Simulation summary

We ran PBEsol on the band of the Si-O stretch of OH bonded to Si (the lower in wavenumber of 2 such; one mode per cell) at the reacting site before the step O-H* + O-Ru(EtCp)* → (O)2Ru* + EtCpH (earlier: Ru(EtCp)(dmpd) binds at O-H and loses dmpd as Hdmpd; dmpd = 2,4-dimethylpentadienyl) on amorphous SiO2 with 4.1 OH per nm² (1.5 nm² cell) (remark: such values missed their lab check in r2SCAN+rVV10; one small patch, and a learned potential made the glass) and found that its harmonic frequency is 882 cm⁻¹.
When an O atom (neighbours Zn at 1.98 Å (which has 4 O), In at 2.05 Å (4 O), In at 2.22 Å (6 O); 2.28 Å from the defect) at an O vacancy (charge +2; the missing O was bonded to 3 In and 1 Zn; nearest metals Zn at 2.1 Å, In at 2.2 Å, In at 2.4 Å, In at 2.6 Å and In at 3.5 Å) in a-InGaZnO (In:Ga:Zn = 2:1:3) is calculated with HSE06 on r²SCAN geometries (remark: such values missed their lab check; a learned potential made the glass; includes a lasting rearrangement of the glass), the ¹⁷O NMR quadrupolar coupling parameter C_Q is 3.49 MHz and the quadrupolar asymmetry parameter η$_Q$ is 0.44.
When OH⁻-induced splitting of AlCl2(H2O)-AsH2 (AlAs model cluster) at its Al–As bond under aqueous conditions (hydrolysis reaction, 3 additional explicit waters, etchant concentration 1 mol/L) is calculated with ωB97M-V/SMD//B3LYP-D4 (remark: this method missed its lab check; the change with temperature is unreliable; the metal has fewer neighbors than in many solids, so may react far more easily than its film; the metal may hold too few waters; ωB97M-V's barriers on metals are below measured ones), the maximum Gibbs energy rise from the reactants or any minimum to a later transition state at 80 °C is 36.3 kJ/mol and the log10(k$_{Eyring}$/s⁻¹) per bond at 80 °C with 1 mol/L etchant is 7.5.
We ran HSE06-D3(BJ)//r²SCAN+rVV10 on the reaction Cu* + Cl* + C2H6(g) → Cu(C2H5)* + HCl(g) at a top Cu atom (originally bonded to 3 Cl) on (110) CuCl (1.60 nm² cell) (remark: not checked against measurements; the whole slab distorted, so it may not be the real surface) and found that its energy of reaction for ligand uptake is 2.05 eV.
We ran PBEsol ΔSCF on r²SCAN+rVV10 geometries on a surface Al atom (bonded to 3 O, and to F of the adsorbate; 0.2 Å above the adsorbate-free surface's top heavy atom) beside intact adsorbed CH3F on bare, unpassivated (0001) surface of the α polymorph of Al$_2$O$_3$ (coverage 0.73 per nm²) (remark: its lab check passed, but had no case like this; its calibration, in a metal, may not carry over) and found that its binding energy E$_b$ of the aluminum 2p3/2 level with respect to the vacuum level of the surface without adsorbates (calibrated to one measured line) is 78.80 eV.
We ran LAK on r²SCAN geometries on an O atom (bonded to 3 Ga; 2.84 Å from the defect) at interstitial H (charge -1; as a hydroxyl; nearest metals Ga at 2.5 Å, Ga at 2.8 Å, Ga at 2.8 Å, Ga at 2.8 Å and Zn at 3.2 Å) in amorphous Ga-Zn oxide (Ga:Zn = 5:1) (remark: such values missed their lab check; a learned potential made the glass; metals trap two of the electrons) and found that its ¹⁷O NMR quadrupolar coupling parameter C_Q is 5.17 MHz.
We ran TASK on r²SCAN geometries on S-doped InAlP$_2$ (P4̅m2), 6.25% S_P, 1.4×10²¹ cm⁻³ (ordered alloy, periodic array of neutral dopants, at the undoped r2SCAN lattice, no spin-orbit coupling) (remark: not checked against measurements) and found that its rigid-band Fermi level above the CBM of the pristine host at the same electron density is 0.275 eV and its N(E$_F$) of the undoped host with rigid bands filled to the same electron concentration is 6.9e+21 per eV per cm³.
When an Au(001) top electrode / P4mm BaTiO$_3$(001) / SrO-terminated SrRuO$_3$(001) bottom electrode stack under short-circuit conditions (17 cation planes thick, ending in TiO2, cubic perovskite SrRuO3 and fcc Au strained to fit the film, abrupt single-domain model, polarized away from the top interface) is calculated with LDA on r²SCAN+rVV10 geometries (remark: not checked against measurements; sensitive to the k-mesh; a band edge is near the Fermi level in r2SCAN+rVV10, so carriers may spill into the film), the out-of-plane electric field E$_z$ inside the film (negative if antiparallel to P) is -0.2 MV/cm.
We ran r²SCAN ΔSCF on r²SCAN+rVV10 geometries on a surface Si atom (bonded to 3 Si, and to Si of the adsorbate; 1.1 Å below the adsorbate-free surface's top heavy atom) beside reacted SiCl4 (split into Cl3Si (on Si) and Cl (on Si)) on bare Si(111), with adatoms and rest atoms (2×2) (coverage 0.65 per nm²) (remark: its lab check passed, but had no case like this; the real surface's full reconstruction is left out; other products may be lower) and found that its binding energy E$_b$ of the silicon 2p3/2 level with respect to the vacuum level of the surface without adsorbates (calibrated to one measured line) is 104.28 eV, its Si 2p3/2 binding energy shift relative to the substrate peak is 0.21 eV, its Si 2p3/2 XPS shift due to initial-state effects, measured from the substrate's own peak is 0.03 eV and its final-state contribution to the Si 2p3/2 core-level shift relative to the substrate peak is 0.18 eV.
When Pd on Sn's site in rutile SnO2 (P42/mnm) (in its lowest form at each charge) is calculated with HSE06 (remark: the supercell may bias an open shell's anisotropy; not checked against measurements), the lowest diagonal component of the elastic dipole tensor in its principal axes, for charge state +1 and a Fermi level at the valence band edge (positive if it swells the crystal) is -7.6 eV, the intermediate principal value of the elastic dipole tensor (positive = expansive) for charge state +1, Fermi level at the VBM is -4.8 eV and the P$_1$ in the +1 charge state for E$_F$ = E$_v$ (elastic dipole principal values ordered P$_1$ ≥ P$_2$ ≥ P$_3$, positive for dilatation of the crystal) is -2.5 eV.
When an In atom (neighbours O at 2.08, 2.12, 2.14, 2.17 and 2.26 Å; nearest metal Zn at 2.92 Å; 2.4 Å from the defect) at an O vacancy (charge +2; the missing O was bonded to 4 In; nearest metals In at 2.1 Å, In at 2.4 Å, In at 2.4 Å, In at 2.7 Å and In at 3.6 Å) in a-InGaZnO (In:Ga:Zn = 10:1:1) is calculated with LAK on r²SCAN geometries (remark: such values missed their lab check, which had only other elements; a learned potential made the glass), the ¹¹⁵In C_Q is -239 MHz and the quadrupolar asymmetry parameter η$_Q$ is 0.29.
When Ca on Ga's site next to N on O's site in β-Ga2O3 (C2/m) (charge +3, spin 1/2, on the O site with 3 Ga at a mean 1.91 Å and the Ga site with 6 O at a mean 2.00 Å, about C1 symmetry, nucleus: O with 1 N at 1.33 Å and 1 Ga at 2.02 Å, 1.33 Å from the atom with the most spin) is calculated with PBEsol on HSE06 geometries, the isotropic hyperfine parameter a for ¹⁷O is -8.09 MHz, the anisotropic part b of the ¹⁷O hyperfine interaction (A∥ = a$_{iso}$ + 2b) is -28.9 MHz, the oxygen-17 quadrupole coupling constant (QCC) is -10.5 MHz and the spin density integrated over the atom's Voronoi cell is 0.166 electrons.